Computed values

Calculations on gaseous CHBr2⁺ (singlet, cation of: dibromomethyl radical) with ωB97X-D3(BJ) yield a distance between C and H of 1.089 Å, a center–ligand internuclear distance R(C–Br) of 1.772 Å, a θ(Br–C–Br) of 125 ° and an angle Br-C-H of 118 °.
With r2SCAN on r2SCAN+rVV10 geometries, we obtain for an O atom (bonded to H and C, and to Ge of the surface) of intact adsorbed MeOH on bare Ge(100), with buckled dimers (p(2×2)) (coverage 0.78 per nm²) (remark: less sure, as electrons probably drifted into a level that the hole pulls down) an O Bader charge (core-hole state, incl. hole charge) of -0.78 e and an adsorbate's uptake of Bader electrons in response to core ionisation (overstates the charge transfer) of 0.28.
With transition-state theory on optB88-vdW//r2SCAN+rVV10, we obtain for the reaction [C4H9S]* + SiH3(NiPr2) → NiPr2* + [C4H9S]SiH3 (SiH3(NiPr2) = (diisopropylamino)silane) at a full inhibitor layer of butanethiol (bound by BuSH → C4H9S* + ½ H2; 6.1 per nm²) on bare Cu(111) (1.48 nm² cell, gas at 10 Pa) (remark: not checked against measurements; a surface atom is drawn up, over an unknown barrier; an inhibitor lifts off the surface, over an unknown barrier; from a constrained structure, not a true saddle; the final products' energy is unknown; with estimated vibrations) a log10(r_net / s⁻¹) per site at 150 °C, competing reactions neglected of -33.5, a log10(r_net / s⁻¹) per site at 250 °C, competing reactions neglected of -27.4 and a log10(r_net / s⁻¹) per site at 350 °C, competing reactions neglected of -23.2.
With transition-state theory on r2SCAN+rVV10, we obtain for the reaction H* + H* → H2(g) (recombinative desorption) at the two atoms of one dimer (Ge-H and Ge-H) on Si(001)-2x1:H (2.36 nm² slab cell) (remark: this method missed its lab check on barriers) a log10[k(400 °C)/s⁻¹] of -2.8, a log10[k(600 °C)/s⁻¹] of 1.0, a log10[k(800 °C)/s⁻¹] of 3.4 and a log10[k(1000 °C)/s⁻¹] of 5.0.
Calculations on gaseous CoBr (name: cobalt monobromide) with CCSD(T)//ωB97X-D3(BJ) (remark: not checked against measurements) yield an adiabatic ionization potential of 8.53 eV and a VEA of 1.44 eV.
With HSE06, we obtain for Dy-doped tetragonal (P42/nmc) ZrO₂ with Dy on 6.25% of cation sites and compensating vacancies on 1.56% of O sites (fully relaxed, single Zr₃₀Dy₂O₆₃ SQS) (remark: not checked against measurements) a smallest of the three pseudocubic lattice parameters of 5.093 Å, an intermediate pseudocubic lattice constant of 5.100 Å and a max(apc, bpc, cpc) of 5.184 Å.
Calculations on the point defect Al_Ga in GaInZnO₄ [R3m] (ordered cell, neutral defect density 1e20 cm⁻³) with HSE06 (partly with r2SCAN force constants) + T-matrix and Boltzmann transport (remark: the same calculation in r2SCAN missed its lab check; the real, disordered material conducts heat much less well) yield a lattice thermal conductivity perpendicular to the c axis at 300 K of 27.3 W/m-K and a lattice contribution to the thermal conductivity in the c direction at 300 K of 19.4 W/m-K.
With DD-PBE0, we obtain for N on O's site in amorphous In-Ga-Zn oxide (In:Ga:Zn = 4:2:3) (at an O site originally bonded to Zn at 1.90 Å, In at 2.05 Å, In at 2.19 Å, Fermi level at the conduction band minimum, against ½N2 and ½O2) (remark: a learned potential made the glass; not checked against measurements, and a related check on crystals missed; one site in one model; may include the glass's own relaxation) a formation energy in charge state +1 of 5.40 eV and a formation energy in charge state -1 of 3.56 eV.